Computed values

crystal  symmetry  functional  result
monoclinic EuGe(PO₄)₂  C2/m  r²SCAN  mean Bader effective charge QB of Eu 1.71 e; mean Bader effective charge QB of Ge 2.69 e; mean Bader effective charge QB of P 3.89 e; mean Bader effective charge QB of O -1.52 e
orthorhombic MoNi₆Sb  Pmm2  r²SCAN  mean Bader effective charge QB of Mo 0.75 e; mean Bader effective charge QB of Ni -0.19 e; mean Bader effective charge QB of Sb 0.37 e
triclinic C₈H₁₁ClOPtS  P1̄  r2SCAN+rVV10  mean Bader effective charge QB of Pt 0.38 e; mean Bader effective charge QB of H 0.08 e; mean Bader effective charge QB of C -0.11 e; mean Bader effective charge QB of O -1.34 e; mean Bader effective charge QB of S 1.42 e; mean Bader effective charge QB of Cl -0.51 e
monoclinic Rb₃LiPu₂Se₆  C2/m  r2SCAN+rVV10  mean Bader effective charge QB of Rb 0.79 e; mean Bader effective charge QB of Li 0.91 e; mean Bader effective charge QB of Pu 1.84 e; mean Bader effective charge QB of Se -1.16 e
orthorhombic LiH₂F₃  Pnma  r2SCAN+rVV10  mean Bader effective charge QB of Li 0.92 e; mean Bader effective charge QB of H 0.75 e; mean Bader effective charge QB of F -0.81 e
rhombohedral Mg₃Rh₂Ga₂  R3̄m  r²SCAN  mean Bader effective charge QB of Mg 1.55 e; mean Bader effective charge QB of Rh -2.10 e; mean Bader effective charge QB of Ga -0.22 e
TaNb2V  P4/mmm  r²SCAN  mean Bader effective charge QB of Ta -0.16 e; mean Bader effective charge QB of Nb 0.00 e; mean Bader effective charge QB of V 0.16 e
hexagonal zinc sulphide  -  r²SCAN  mean Bader effective charge QB of Zn 0.97 e; mean Bader effective charge QB of S -0.97 e
monoclinic K₂CuH₂F₈  P2₁/c  r²SCAN  mean Bader effective charge QB of K 0.92 e; mean Bader effective charge QB of Cu 1.83 e; mean Bader effective charge QB of H 0.75 e; mean Bader effective charge QB of F -0.65 e
tetragonal Rh₅IrZn₄  P4/mmm  r²SCAN  mean Bader effective charge QB of Rh -0.35 e; mean Bader effective charge QB of Ir -0.07 e; mean Bader effective charge QB of Zn 0.45 e
trigonal KSrScCl₆  P3̄1c  r2SCAN+rVV10  mean Bader effective charge QB of K 0.87 e; mean Bader effective charge QB of Sr 1.64 e; mean Bader effective charge QB of Sc 2.03 e; mean Bader effective charge QB of Cl -0.76 e
tetragonal KAcTe₄  P4/nbm  r2SCAN+rVV10  mean Bader effective charge QB of K 0.80 e; mean Bader effective charge QB of Ac 1.87 e; mean Bader effective charge QB of Te -0.67 e